Calculated properties

| Formula | Space group | System | Theory | Computed bandgap energy [eV] |
|---|---|---|---|---|
| Cs2MgPb | Cmcm | - | HSE06 hybrid DFT | 0.36 |
| Ti4AlSiC2 | P-6m2 | - | LAK | 0.00 |
| ordered Ga0.5In0.5P0.75As0.25 | Cmm2 | Cmm2-ordered | sX-LDA | 0.97 |
| GeAs4STe6 | P-3m1 | - | rev-vdW-DF2 | 0.29 |